Computed values

| Formula | Case | Theory | Remark | Result |
|---|---|---|---|---|
| OH⁻ attack on a SiH3-GeH3 cluster representing SiGe with Si–Ge bond rupture in aqueous medium | extra explicit waters: 3, etchant: 1 M, mechanism: associative | DLPNO-CCSD(T)/CBS//B3LYP-D4 plus ωB97M-V/SMD solvation | this method missed its lab check; no saddle was found, so a constrained structure stands in for it; in ωB97M-V/SMD it lies below a neighboring minimum, so is no barrier from that side | Gibbs energy at 25 °C of the second transition state, where the silicon–germanium bond breaks, referenced to infinitely separated reactants 18.5 kJ mol⁻¹ |
| gas-phase dissociative attachment (e + Co(SiH3)(CO)2 → SiH3⁻ + Co(CO)2) | - | ωB97M-V//ωB97X-D3(BJ) | not checked against measurements; the double hybrid and the other functionals disagree; a ground state's spin is unsure | thermochemical threshold at 0 K 0.54 eV |